Calculations on GeMg3O8Zn3 in C2/m with HSE (remark: doubtful: it includes the strain energy of another functional's geometry) yield an energy of mixing from Mg6GeO8 and Zn6GeO8 in the Fm-3m structure of -2.332 meV/atom.